Simulation summary

| Compound | System | Functional | Remark | Result |
|---|---|---|---|---|
| rock-salt MgO | (111) film clamped to the lattice of VN, space group R-3m, pseudocubic axes a ≤ b ≤ c, single domain at 0 K and fixed strain | DFT (PBEsol) | not checked against measurements; r2SCAN+rVV10 misses the rise in permittivity seen in real (Be,Mg)O films | permittivity between fields of ±1 MV/cm (normal to the film) 8.81; polarization induced by 1 MV/cm (normal to the film) 0.69 μC/cm²; energy density stored at 1 MV/cm (normal to the film) 0.35 J/cm³ |
| SrTiO3 (perovskite, 4 f.u. cell, 1 Ba in place of Sr) | (110) film clamped to the lattice of SrRuO3, space group Pmm2, pseudocubic axes a ≤ b, single domain at 0 K and fixed strain | DFT-LDA | the same calculation in r2SCAN+rVV10 missed its lab check; functionals give different space groups; for one orientation of the dopants; seems to include a switch that may be irreversible; the cell is polar, so this may be a frozen ferroelectric's response; omits the quantum motion that keeps real SrTiO3 non-polar | permittivity between fields of ±1 MV/cm (normal to the film) 286; polarization induced by 1 MV/cm (normal to the film, in the stiffer sense) 11.74 μC/cm²; energy density stored at 1 MV/cm (normal to the film, in the stiffer sense) 4.80 J/cm³ |
| perovskite NaTaO3 | (001) film at -2% biaxial strain, space group Pnma, pseudocubic axes a ≤ b, single domain at 0 K and fixed strain | r2SCAN+rVV10 with PBEsol's Born charges and ε∞ | this method missed its lab check; the soft mode is very sensitive to the pseudopotentials | permittivity between fields of ±1 MV/cm (normal to the film) 189; polarization induced by 1 MV/cm (normal to the film) 16.64 μC/cm²; energy density stored at 1 MV/cm (normal to the film) 5.59 J/cm³ |
| perovskite SrTiO3 with 1 Bi for Sr and 1 Na for Sr in 4 formula units | lowest arrangement found, stress-free, space group Pm, pseudocubic axes a ≤ b ≤ c, single domain at 0 K and fixed strain | DFT (PBEsol) | the same calculation in r2SCAN+rVV10 missed its lab check; the cell is polar, so this may be a frozen ferroelectric's response; omits the quantum motion that keeps real SrTiO3 non-polar | permittivity between fields of ±1 MV/cm (along b) 95.3; polarization induced by 1 MV/cm (along b) 8.35 μC/cm²; energy density stored at 1 MV/cm (along b) 4.16 J/cm³ |
| Ruddlesden–Popper (RP) compound Sr2TiO4 | (001) film clamped to the lattice of LaNiO3, space group I4/mmm, the ideal Ruddlesden-Popper cell's axes a ≤ b, single domain at 0 K and fixed strain | DFT (PBEsol) | the same calculation in r2SCAN+rVV10 missed its lab check | permittivity between fields of ±1 MV/cm (normal to the film) 23.2; polarization induced by 1 MV/cm (normal to the film) 1.96 μC/cm²; energy density stored at 1 MV/cm (normal to the film) 0.98 J/cm³ |
| rutile-phase TiO2 doped substitutionally with 1 Bi in place of Ti and interstitially with 1 H per 8 formula units | lowest-energy configuration found, relaxed to zero stress, space group P1, ideal rutile axes with a ≤ b, single domain at 0 K and constant strain | r2SCAN+rVV10 with PBEsol's Born charges and ε∞ | this method missed its lab check; the cell is polar, so this may be a frozen ferroelectric's response; undoped rutile TiO2 comes out much too soft | permittivity between fields of ±1 MV/cm (along c) 71.0; polarization induced by 1 MV/cm (along c, in the stiffer sense) 6.14 μC/cm²; energy density stored at 1 MV/cm (along c, in the stiffer sense) 3.04 J/cm³; polarization induced by 1 MV/cm (along c, in the softer sense) 6.25 μC/cm²; energy density stored at 1 MV/cm (along c, in the softer sense) 3.12 J/cm³ |
| Ruddlesden–Popper (RP) compound Ba2ZrO4 | stress-free, space group I4/mmm, the ideal Ruddlesden-Popper cell's axes a ≤ b, single domain at 0 K and fixed strain | r2SCAN+rVV10 with PBEsol's Born charges and ε∞ | not checked against measurements; functionals give different space groups | permittivity between fields of ±1 MV/cm (along b) 40.5; polarization induced by 1 MV/cm (along b) 3.49 μC/cm²; energy density stored at 1 MV/cm (along b) 1.74 J/cm³ |
| (001)-oriented TiO2/GeO2 superlattice in the rutile structure | 3 and 3 cation planes in turn, stress-free, space group Amm2, the ideal rutile cell's axes a ≤ b, single domain at 0 K and fixed strain | DFT-LDA | the same calculation in r2SCAN+rVV10 missed its lab check; the cell is polar, so this may be a frozen ferroelectric's response; undoped rutile TiO2 comes out much too soft | permittivity between fields of ±1 MV/cm (normal to the layers) 25.4; polarization induced by 1 MV/cm (normal to the layers) 2.16 μC/cm²; energy density stored at 1 MV/cm (normal to the layers) 1.08 J/cm³ |